PBEsol gives a (11-20) slab of Ba3Au (~14 Å thick, outermost Au replaced by Pd) a D(E) averaged from about 0.2 eV below to about 0.2 eV above EF of 1.214 states/eV per atom. r²SCAN gives Hg incorporated on the Zn sublattice in Ni6Zn2N (P4/mmm, #123) (on 1 of 8 sublattice sites) a D(E) averaged from about 0.4 eV below to about 0.4 eV above EF of 0.736 states/eV per atom. HSE06 gives the (100) Zr2Co2Au surface (P4/mbm, #127) (d_slab = 6.9 Å) a vacuum work function of 3.53 eV. r²SCAN gives Ge incorporated on the Ga sublattice in Cu2GaAlTe4 (I-4, #82) (on 1 of 4 sublattice sites) a lattice constant a of 6.057 angstrom, a lattice constant c of 12.04 angstrom, an average distance from the dopant site to its 4 nearest neighbors of 2.760 angstrom and a change in cell volume per atom of 0.858 %. PBEsol gives Ag incorporated on the Mg sublattice in Mg2In3MnS8 (R-3m, #166) (on 1 of 4 sublattice sites) a D(E) averaged from about 0.4 eV below to about 0.4 eV above EF of 0.167 states/eV per atom, a near-EF spin polarization of 25.20 %, a total spin moment per cell of 7 μB and a maximum spin magnetic moment on a single atom of 3.442 μB. optPBE-vdW predicts that the (110) PuSb2 surface (Cmce, #64) (d_slab = 4.3 Å) has a net magnetization of 1.67 μ_B/atom. r²SCAN gives Ag incorporated on the Si sublattice in Zr2Si (I4/mcm, #140) (on 1 of 8 sublattice sites) a D(E) averaged from about 0.4 eV below to about 0.4 eV above EF of 0.652 states/eV per atom. HSE06 gives the (001) Au5Ag2 surface (C2/c, #15) (d_slab = 11.2 Å) a calculated bandgap of 0.00 eV. r²SCAN predicts that Sc3RuGa2Al3 (P31m, #157) has a lattice constant a of 6.632 angstrom and a lattice constant c of 4.153 angstrom. r²SCAN gives In incorporated on the Pd sublattice (site 2 of 2) in PtPd3Te8 (P-3m1, #164) (on 1 of 9 sublattice sites) a substitutional energy of 0.35 eV. MACE-MPA-0+D3(BJ) (machine-learned potential) predicts that TiGeN2O (Cc) has a bulk elastic modulus of 38 GPa. rev-vdW-DF2 predicts that a neutral Se vacancy (site 4 of 5) in Ta2W2Se5Te3 (P1) (24-atom cell) has a D(E) averaged from about 0.4 eV below to about 0.4 eV above EF of 0.442 states/eV per atom. HSE12s predicts that a two-dimensional crystal of NbMo4SSe9 (Cm, #8) (number of layers: 1) (remark: doubtful) has a vacuum work function of 5.80 eV. HSE06 gives B5P2AsSb2 (P1) a hole eff. mass (directional harmonic avg.) of 0.320 m_0, a G_Hill of 129.8 GPa, an E_VRH of 297.1 GPa, a polycrystalline Poisson's ratio ν (Hill average) of 0.145, a Vickers hardness HV from an empirical formula of 19.59 GPa and a longitudinal sound velocity vl (polycrystalline) of 7.846 km s⁻¹. PBEsol predicts that a neutral Ba-site vacancy in Ba2Sr7 (P-31m, #162) (27-atom host supercell) (remark: doubtful: the moment doesn't fit the electron count, so bands are partly filled on this k-mesh) has a total spin moment per cell of 2.166 μB and a maximum spin magnetic moment on a single atom of 0.068 μB. HSE06 gives Y5HfP6 (C2/m, #12) a D(E) averaged from about 0.4 eV below to about 0.4 eV above EF of 0.140 states/eV per atom.